At the r2SCAN level, triclinic ZnMgGeSeS3 (No. 1) shows a mean electronic relative permittivity of 5.317 and a long-wavelength refractive index (mean over directions) of 2.306. According to PBEsol, tetragonal KAgAl2S4 (potassium silver aluminum sulfide) (No. 121) has a mean electronic relative permittivity of 4.981, a long-wavelength refractive index (mean over directions) of 2.232 and a birefringence (extraordinary less ordinary index) of 0.103. According to PBEsol, Be4SeO3 (P-43m) (remark: doubtful) has a mean electronic relative permittivity of 4.249 and a long-wavelength refractive index (mean over directions) of 2.061. According to r2SCAN+D3(BJ)-ATM, orthorhombic AgYSSe (No. 35) (uniaxial strain ε = +1.5% along [010]) (remark: doubtful) has a mean electronic relative permittivity of 7.537 and a long-wavelength refractive index (mean over directions) of 2.745. At the PBEsol level, Cu2CdSiS4 (Pmn21) (at 5 GPa) (remark: doubtful) shows a mean electronic relative permittivity of 7.823 and a long-wavelength refractive index (mean over directions) of 2.797. According to r2SCAN, triclinic Ga3InS4Te2 (No. 1) has a mean electronic relative permittivity of 6.335 and a long-wavelength refractive index (mean over directions) of 2.517. At the PBEsol level, orthorhombic Y2Ga2BN5 (No. 44) (remark: doubtful) shows a mean electronic relative permittivity of 7.559 and a long-wavelength refractive index (mean over directions) of 2.749. According to r2SCAN+D3(BJ)-ATM, triclinic SnAlNaTeSe3 (No. 1) (under 6 GPa) has a mean electronic relative permittivity of 6.941 and a long-wavelength refractive index (mean over directions) of 2.635.